HfNbTa2C4 (space group P2/m); PET-OMat-S (machine-learned potential); Voigt–Reuss–Hill shear modulus: 182.8 GPa; polycrystalline Young's modulus (Hill): 451.6 GPa; polycrystalline Poisson's ratio ν (Hill average): 0.235; vL (polycrystal): 6.569 km s⁻¹; transverse wave speed cT in a polycrystalline solid: 3.866 km s⁻¹; Debye characteristic temperature from elastic data: 564.1 K
monoclinic Sn₅GeSi₂C₂ (space group Cm); PET-MAD-S 1.6 (machine-learned potential); Voigt–Reuss–Hill shear modulus: 41.32 GPa; polycrystalline Young's modulus (Hill): 104.9 GPa; maximum zone-centre phonon frequency ω_max of the modelled cell: 603.3 cm-1; ΔH_mix relative to Sn₅GeSi₄ (Imm2) and Sn₅GeC₄ (Imm2): 65.81 meV/atom; polycrystalline Poisson's ratio ν (Hill average): 0.269; Vickers hardness predicted by an empirical model: 6.240 GPa
CdTe (space group Cmc21); DFT-r2SCAN; Voigt–Reuss–Hill shear modulus: 13.69 GPa; polycrystalline Young's modulus (Hill): 36.91 GPa; polycrystalline Poisson's ratio ν (Hill average): 0.348; vL (polycrystal): 3.224 km s⁻¹; transverse wave speed cT in a polycrystalline solid: 1.557 km s⁻¹; Debye characteristic temperature from elastic data: 158.8 K [experiment: CdTe (F-43m): shear modulus 14 GPa (polycrystal, 298 K), longitudinal speed of sound 3.08 km/s; CdTe (cubic, F-43m): Young's modulus 36.52 GPa, Debye temperature 160 K; CdTe (zincblende, F-43m): Poisson's ratio 0.41, transverse speed of sound 1.7 km/s (300 K)]
Na2TlBiI6 (space group R3); PET-OMat-S (machine-learned potential); Voigt–Reuss–Hill shear modulus: 4.26 GPa; polycrystalline Young's modulus (Hill): 11.43 GPa; C11: 16.98 GPa; C12: 9.25 GPa; C13: 9.58 GPa; C33: 17.60 GPa